Computed values

Ge7Si5 [P3m1], -1.5% biaxial strain in the (10-10) plane
functional: r2SCAN
lattice constant c: 19.14 Å
density: 4.266 g/cm³
mean distance to the nearest neighbour: 2.376 Å
shortest distance from Si to its first shell of neighbours: 2.340 Å
longest distance from Si to its first shell of neighbours: 2.397 Å
strain normal to the (10-10) plane: 0.634 %